First-principles data

Within rev-vdW-DF2, adsorbed Al(C5H7O2)Cl2 on the mixed Al–Sc-terminated (111) facet of Al3Sc (acac: acetylacetonate) is found to have an adsorption zero-point energy difference, adsorbed minus free state of -0.05 eV, a net Bader charge of the adsorbate of -2.42 e, a Δφ on adsorption at 2.03 nm² per adsorbate of 0.03 eV and a maximum harmonic vibrational wavenumber of the adsorbate of 3057 1/cm.
Within scalar-relativistic Hartree-Fock, an isolated pair of neutral F atoms (lowest electronic state found, head-on collision, by centre-of-mass energy) (remark: not checked against measurements) is found to have a closest-approach distance at 3000 eV of 0.1562 Å.
Within RPA@PBEsol//r²SCAN+rVV10, H2O adsorbed on hydroxylated monoclinic HfO2(001), with 7.6 bridging OH per nm² (coverage 0.95 per nm², intact) (remark: not checked against measurements) is found to have a ΔE_ads (negative means binding) of -0.83 eV.
The complex formed by an aluminum substitutional and an iron interstitial defect in Si-I (charge +1, spin 2, about Cs symmetry, nucleus: Si with 4 Si at 2.34 to 2.36 Å, 4.81 Å from the atom with the most spin, mean of 2 alike) was studied in DD-PBE0 on HSE06 geometries, where its net unpaired spin inside the atomic Voronoi polyhedron equals 0.036 electrons.
Within TASK, H_i near the a-HfO2/a-Al2O3 interface (on the a-Al2O3 side, 1.9 Å from interface 2, bonds: 1 O at charge +1, 2 Hf at charge -1) (remark: one site in one model; shallow levels aren't counted; its depth differs with its charge) is found to have a lowest-formation-energy charge state with the Fermi level at the valence band edge of amorphous HfO2 of 1 e and a defect charge state with the Fermi level at the conduction band edge of amorphous HfO2 of -1 e.
a parallel bilayer of PtS2 on H-MoTe2 midway between AbA BcA and AbA CaB stacking (stacking sequence read from the bottom up, capital letters denote anions, lattice-matched by strain) was studied in HSE06-D3(BJ) on r²SCAN+rVV10 geometries (remark: not checked against measurements), where its out-of-plane potential difference (top minus bottom, in vacuum) equals -172.9 mV.
a threefold-coordinated Ga atom with one dangling bond and three N neighbours, near the interface between Si3N4 and the polar faces of GaN (0.6 Å into the GaN from interface 1, the Ga face, (0001), of GaN against Si3N4, total charge 0, reaction: Ga-H → bare Ga + H on a nearby anion) was studied in HISS + transition-state theory with a kT/h prefactor (remark: one path at one site in one model; not checked against measurements), where its common logarithm of the forward rate coefficient in s⁻¹, with zero-point correction, at 125 °C equals -11.1, its common logarithm of the forward rate coefficient in s⁻¹, with zero-point correction, at 400 °C equals -1.1, its decadic logarithm of the ZPVE-corrected rate constant of the reverse reaction in s⁻¹ at 125 °C equals 9.6 and its decadic logarithm of the ZPVE-corrected rate constant of the reverse reaction in s⁻¹ at 400 °C equals 11.2.
Within transition-state theory on rev-vdW-DF2//r²SCAN+rVV10, (cyclopentadienyl)tris(dimethylamido)hafnium adsorbed on a full inhibitor layer of acetylacetone (enol) (bound by Hacac → C5H7O2* + ½ H2; 2.7 per nm²) on clean (110) facet of W (supercell area 1.48 nm², p_gas = 10 Pa) (remark: not checked against measurements; with estimated vibrations) is found to have a log10 of the equilibrium fractional coverage by the intact molecule at 250 °C, ignoring reactions of -9.5.
polar orthorhombic (Pca21) ZrO2 with In on 12.5% of the cation sites and Nb on 12.5% of the cation sites (stress-free, one quasi-random Zr24In4Nb4O64 cell, uniform polarization reversal with the polar and spacer layers swapping roles) was studied in HSE06 on r²SCAN+rVV10 geometries, where its calculated VBM–CBM gap (at the transition state) equals 4.73 eV.
Within HSE06 on r²SCAN geometries, an O atom (bonded to 4 In; 2.67 Å from the defect) at interstitial H (charge -1; as H on metal; nearest metals In at 2.0 Å, In at 2.0 Å, In at 2.7 Å, In at 3.1 Å and In at 3.2 Å) in amorphous In-Zn-O with In:Zn = 5:1 (remark: such values missed their lab check; a learned potential made the glass; usually not the lowest form at this charge; includes a lasting rearrangement of the glass) is found to have a ¹⁷O QCC (C_Q) of 3.30 MHz.
B on Al's site at the antiphase boundary on (110) in AlAs (F-43m) (after sliding sideways from the ideal structure, charge 0) was studied in r2SCAN meta-GGA (remark: not checked against measurements; the reference site may not be converged), where its ΔE_seg (site adjacent to the fault plane, nearest position, negative = segregation favored) equals -0.775 eV.
Within PBEsol ΔSCF on r²SCAN+rVV10 geometries, an O atom (in CO2; bonded to C) of reacted CO2 (turned into C2H3O2 (with CH3 from the slab, on Si)) on amorphous SiO2 with a surface Si-CH3 density of 4.1 nm⁻² (surface concentration Γ = 0.69 nm⁻²) (remark: not checked against measurements; one small patch, and a learned potential made the glass; other products may be lower) is found to have a ΔBE(O 1s) vs. O bonded to C in CO2(g) of -4.48 eV.
Within rev-vdW-DF2, gaseous InAsC12H28, the monomer of In2(C8H18As)2(Et)4 (C8H18As has SMILES CC(C)(C)[As-]C(C)(C)C) (from the crystal with space group P2/c, 2 formula units per primitive cell) is found to have a magnitude of the molecular dipole of 0.92 D.
a free-standing (101) film of 8 cation layers cut from polar orthorhombic (Pca21) Hf0.5Zr0.5O2 (polar axis c, Hf and Zr in alternate planes, with 1 × (O²⁻ added on the positive face and O²⁻ taken off on the negative face) per 37 Å² cell) was studied in one-shot HSE06 on r²SCAN+rVV10 orbitals and geometries (remark: not checked against measurements; includes the effect of the field from its faces' net charge; it may have no barrier to the lower form; only metastable), where its slab energy in excess of the bulk crystal divided by the total area of both surfaces equals 1.990 J m⁻², its energy measured from that of the bulk P21/c monoclinic structure equals 637.6 meV per cation and its energy change ΔE on adding charges to the faces of the bare film, per pair (negative if exothermic) equals 0.860 eV.
Within rev-vdW-DF2, SiHI3 adsorbate on the silicon-terminated (112) face of tetragonal-phase WSi2 (remark: a pose with a barely broken bond is lower; some starts fell apart, so it may be short-lived) is found to have an adsorption zero-point energy difference, adsorbed minus free state of 0.01 eV, a net Bader charge of the adsorbate of 0.01 e, a Δφ on adsorption at 1.24 nm² per adsorbate of -0.31 eV and a maximum harmonic vibrational wavenumber of the adsorbate of 2171 1/cm.
Within rev-vdW-DF2, the surface dissociation step CH3CH2CH2CH2* + * → CH3CH2CH2CH* + H* on N/Ti-terminated TiN(100) (remark: this method missed its lab check) is found to have an activation energy from the adsorbed reactant of 1.90 eV.